Simulation summary

compound; symmetry; case; theory; remark; base-10 logarithm of the number of vacancies per host atom needed to bind half of the argon atoms at 100 °C; base-10 logarithm of the number of vacancies per host atom needed to bind half of the argon atoms at 400 °C; base-10 logarithm of the number of vacancies per host atom needed to bind half of the argon atoms at 800 °C
cubic IrAl; No. 221; Ar bound to the Al vacancy; RPBE on rescaled r2SCAN geometries; "not checked against measurements; the real crystal is probably full of vacancies, unlike this ideal one; the small cell strains the interstitial, raising its energy"; -94.1; -51.9; -32.4
cubic Ir; No. 225; bound vacancy–argon pair; r2SCAN+rVV10 on rescaled r2SCAN geometries; "not checked against measurements; the small cell strains the interstitial, raising its energy"; -122.9; -68.4; -43.2
IrO2; P42/mnm; Ar trapped at a vacancy of O; r2SCAN+rVV10 on rescaled r2SCAN geometries; not checked against measurements; -57.4; -32.2; -20.5